First-principles data

Task: estimate the the Bethe-Salpeter equation (on r2SCAN's bands) result for BiO(NO$_{3}$) [Aem2].
Answer: total oscillator strength of the first bright exciton 0.14 per nm³, height of the lowest singlet exciton above the lowest triplet 474.9 meV, best-polarised oscillator strength of the first bright exciton 0.4 per nm³, binding energy of the lowest singlet exciton by the Bethe-Salpeter equation 2.356 eV and height of the first bright exciton above the lowest singlet 1235 meV

Q: What does r2SCAN give for OsReO$_{6}$ [P4/mmm]?
A: The volume is 13.1 Å³ per atom.